Crystal; System; Theory; Remark; d(C–H) at the transition state for the bond being cleaved [Å]; Magnitude of the imaginary frequency at the transition state in the rigid-slab approximation [cm-1]; net adsorbate charge at the transition state from Bader analysis [e]; ZPE difference between transition state and initial state [eV]
reaction Mo(C6H6)2* → Mo(cyclo[CCHCHCHCHCH])(C6H6)* + H* on Si-terminated Mo5Si3(110); -; rev-vdW-DF2; -; 1.62; 951; -0.20; -0.20
chd* → cyclo[CH2CHCHCHCHCH]* + H* on Ir(111) with 5.8 CO nm⁻² preadsorbed; 1.03 nm² cell, chd: 1,3-cyclohexadiene; rev-vdW-DF2; the layer rearranges into a higher form than its reference, and a lower one may exist; 1.53; 761; 0.00; -0.11
reaction Rh(acac)(cod)* → Rh(CH3C(O)CHC(CH2)O)(cod)* + H* on Rh(111) precovered with 4.5 C2H5 per nm²; 1.57 nm² cell, acac: acetylacetonate, cod: 1,5-cyclooctadiene; rev-vdW-DF2; -; 1.59; 901; -0.11; -0.15
reaction Co(iPr-amd)* → Co(CH3CH(CH3)NC(CH2)NCH(CH3)CH3)* + H* on Co/Si-terminated CoSi2(110); iPr-amd: N,N'-diisopropylacetamidinate; rev-vdW-DF2; a much lower path may exist; 1.49; 740; -1.48; -0.18